Computed values

crystal, symmetry, method, result, expt.
CsClF2, "Pnnm, no. 58", r²SCAN shifted to the HSE06 gap, refractive index at long wavelengths 1.54; electronic permittivity 2.38; refractive index at 589 nm 1.56; birefringence at long wavelengths 0.211; birefringence at 589 nm 0.227; Abbe number 45, -
orthorhombic Ru2Ge3, -, GW (G0W0 from r²SCAN), quasiparticle weight at valence top 0.79; quasiparticle weight at conduction bottom 0.74, -
ordered Ba0.5Sr0.5As, "Cm, no. 8", r²SCAN+rVV10, permittivity at 633 nm (ε1) 9.9; permittivity at 633 nm (ε2) 5.5, -
(NH4)2CO3·H2O, "Pnma, no. 62", r²SCAN+rVV10, volume 8.4 Å³ per atom, -
Li4US4, "C2/m, no. 12", DFT-r2SCAN, nearest neighbours (Li–S) 2.43 Å; nearest neighbours (U–S) 2.66 Å, -
La2MgSn, "Fm-3m, no. 225", DFT-r2SCAN, wavelength (dip in reflectance) 720 nm; reflectance (dip in reflectance) 50 %, -
ordered CaIr2Ge0.5Si1.5, "P-4m2, no. 115", DFT-r2SCAN, nearest neighbours (Ir–Si) 2.41 Å; nearest neighbours (Ir–Ge) 2.45 Å; nearest neighbours (Ca–Ir) 3.15 Å, -
BaCO3, C2/c, DFT-r2SCAN, formation energy -2.42 eV per atom, "BaCO3 (witherite, Pnma): formation enthalpy -1213 kJ/mol"
ScZr2Zn6, "P6/mmm, no. 191", DFT-r2SCAN, interband ε2 (3 eV) 9.1; interband ε2 (5 eV) 9.0, -
LaMgPdCu, "R3m, no. 160", DFT-r2SCAN, states at the Fermi level 0.53 per eV per atom, -
AlCl2F, "Immm, no. 71", r²SCAN+rVV10, energy above hull 22 meV/atom; cohesive energy 4.33 eV/atom; density 2.70 g/cm³, -
Zr4AlGe, I422, DFT-r2SCAN, mean Bader basin volume (Zr) 19.4 Å³; mean Bader basin volume (Al) 20.1 Å³; mean Bader basin volume (Ge) 25.2 Å³, -